Simulation summary

Crystal  Symmetry  Case  Functional  Result  measured
SnGeSi3  R3m  neutral Si vacancy (site 5 of 6), 30-atom cell, from the pure elements  PET-MAD-S 1.6 (machine-learned potential)  defect formation energy 3.62 eV  -
MoReS8Sn2  Pmm2  Sb at the Sn position (site 2 of 2), 1 in 4  PBE+D3(BJ)  lattice constant a 3.299 Å; lattice constant b 11.73 Å; lattice constant c 6.226 Å; mean distance from the doped site to its 6 nearest neighbours 2.654 Å; change in volume per atom -0.314 %  -
InGa2PAs2  P3m1  -  PBE  calculated band gap 0.00 eV  -
Co4NbTi  F-43m  vanadium at the Nb position, 1 in 4  PET-OMat-S (machine-learned potential)  substitution energy 0.41 eV  -
zinc blende germanium carbide  -  P at the Ge position, 1 in 16  PBEsol  substitution energy 0.67 eV  -
AlGaIn3Sb5  R3m  (11-20) slab, 9.0 Å film  HSE06  electron affinity 3.69 eV  -
SnGeSi14  Amm2  -  r²SCAN  hole mass (harmonic mean over directions) 0.202 m_e  -
C4PbSi3  P-43m  -  HSE06  calculated band gap 2.83 eV  -
ordered Ga0.25Al0.75N  P-43m  Pb at the Al position, 1 in 12  PBEsol+D3  net spin moment of the cell 0.926 μB; largest spin moment on one atom 0.125 μB  -
Au6Cu  R-3m  neutral Au-on-Cu antisite, 28-atom cell  PBE  mean outward shift of the defect site's first shell of neighbours 0.048 Å; largest shift of a host atom 0.105 Å  -
aluminium nitride (AlN)  F-43m  -  HSE06  calculated widest gap near the Fermi level 4.547 eV; calculated gap between filled and empty levels 4.547 eV  band gap 5.4 eV (zincblende, 0 K)
β-TiCl3  P63/mcm  neutral C interstitial, 24-atom cell, Ti-rich  PBE+D3(BJ)  defect formation energy 3.43 eV  -